Computed values

compound  symmetry  theory  E<sub>f</sub> [eV per atom]
tetragonal CuHfOP  P4/nmm  HSE06  -1.71